Calculated properties

La4Pd3Rh [P-1], P1 order with 50% unlike pairs / GGA-PBEsol / volume 24.0 Å³/atom
AuZn2 [Immm] / optB88-vdW (remark: doubtful: it relaxed to a cell whose proportions differ from the given one's by over 8%) / lowest optical phonon frequency at Γ (imaginary shown as negative) 96.78 cm⁻¹
Cd3Hg2ZnS6 [P3m1] / MACE-MPA-0 (machine-learned potential) / volume 25.5 Å³/atom
gamma-Nb4N3 [I4/mmm], +2.25% shear strain between [001] and [100] / CHGNet 0.3.0 (machine-learned potential) / strain energy per atom 0.264 meV/atom / shear stress component 0.475 GPa
ordered PtGe0.5Si0.5 [Pmc21] / WC (remark: doubtful: it includes the strain energy of another functional's geometry) / formation enthalpy -0.60 eV per atom
ScRhCoSi2 [C2], +1% uniaxial strain along [100] / PET-OMat-S (machine-learned potential) / strain energy per atom 1.090 meV/atom / axial stress under uniaxial loading (tensile positive) 2.323 GPa
YPdTl [P-62m] / r²SCAN / DOS near EF (about ±0.2 eV) 0.663 states/eV per atom
BaCaTe2 [P4/mmm] / vdW-DF-C09 / C33 97.86 GPa / C44 14.59 GPa / Poisson's ratio from the Hill-averaged bulk and shear moduli 0.259 / polycrystalline longitudinal sound velocity 3.846 km/s / aggregate shear-wave velocity VS 2.193 km/s / Debye characteristic temperature from elastic data 217.2 K
Mg4ZrAg5 [P4/mmm], -0.5% biaxial strain in the (110) plane / SevenNet-0 (machine-learned potential) / strain energy per atom 0.236 meV/atom / mean biaxial stress (tension positive) -0.402 GPa
H-type La2Si2O7 [P-1], -1.5% uniaxial strain along [010] / AM05 / computed direct band gap 4.786 eV
Pb4Zr3O10 [I4/mmm] / HSE / computed direct band gap 3.142 eV
Cu5AuSn2 [Amm2], -2.25% biaxial strain in the (001) plane, other dimensions held / GGA-PBEsol / computed E_gap 0.00 eV
Mo3VS8 [Pmm2] / r2SCAN+rVV10 / K0 58 GPa
CaCdPH [P63mc], +2% biaxial strain in the (0001) plane, other dimensions held / HSE (remark: doubtful) / effective mass of electrons 0.46 mₑ
wurtzite BeO [P63mc] / GGA-PBEsol / static εr 7.1; vs experiment: static permittivity = 6.8 (ceramic)
D023 MnPd3 / r²SCAN / net magnetic moment μ 1.26 μ_B/atom
Nb4CoPt3Al4 [Pm] / MACE-MPA-0 (machine-learned potential) / lowest optical phonon frequency at Γ (imaginary shown as negative) 70.55 cm⁻¹
Cr2MoAu12 [I4/m] / MVS / net magnetic moment μ 0.69 μ_B/atom
Mn2Fe3Al4 [P-3m1] / GGA-PBEsol / lattice parameter a 4.077 Å / unit-cell parameter c 7.407 Å / theoretical density 6.002 g/cm^3 / nearest-neighbor distance averaged over all atoms 2.392 Å / shortest Al–neighbor distance in the first coordination shell 2.415 Å / maximum first-shell bond length around aluminum 2.884 Å
Hf2ZrSiSe8 [P-42m] / GAM / volume 23.7 Å³/atom
Pb3GeO8 [P2], -1.5% biaxial strain in the (001) plane / r²SCAN / maximum first-shell bond length around oxygen 2.188 Å / out-of-plane strain ε⊥ for the (001) orientation 1.425 %
U3O8 [Cmmm], +2.25% biaxial strain in the (010) plane, other dimensions held / HSE / maximum site-projected spin moment 0.854 μB / strain energy per atom 20.75 meV/atom / mean biaxial stress (tension positive) 9.251 GPa
ordered Nb0.5Ta0.5 [Cmmm], on the lattice of NbMo / vdW-DF-cx / DOS near EF (about ±0.2 eV) 1.321 states/eV per atom / average band velocity magnitude at EF 5.674 10⁵ m/s
CuBGe4N4 [P-43m] / v2-sregTM / computed E_gap 0.70 eV
KTlAu2I4 [I222], -2.4% biaxial strain in the (010) plane / MN12-SX / computed direct band gap 3.373 eV / orientationally averaged effective hole mass (harmonic average) 1.520 mₑ
Mg4GaIn5 [P4/mmm] / SevenNet-0 (machine-learned potential) (remark: without LO-TO splitting) / highest Γ-point phonon frequency 165 cm⁻¹
TiZnCd2 [P4/mmm] / r²SCAN (remark: doubtful: a missing or small moment may come from starting with too little spin, or none) / DOS near EF (about ±0.2 eV) 0.858 states/eV per atom / average band velocity magnitude at EF 3.452 10⁵ m/s
Eu5W2B6 [R-3m] / PBE+U / lattice parameter a 5.590 Å / unit-cell parameter c 28.18 Å
Ni3Au2AgBi2 [Amm2] / r²SCAN / volume 18.0 Å³/atom
guanajuatite (Bi2Se3), +1.5% shear strain between [010] and [001] / SG4 / computed direct band gap 0.935 eV; vs experiment: unstrained Bi2Se3 (tetradymite, R-3m): band gap = 0.27 eV (298 K)
SrMgPd2Si2 [P-3m1] / r²SCAN / theoretical density 5.434 g/cm^3 / nearest-neighbor distance averaged over all atoms 2.665 Å / lattice parameter a 4.275 Å / unit-cell parameter c 7.355 Å / mean bond length between the Pd site and its 7 nearest neighbours 2.615 Å
BaMg2Cu3 [P4/mmm] / PET-OMat-S (machine-learned potential) / volume 20.0 Å³/atom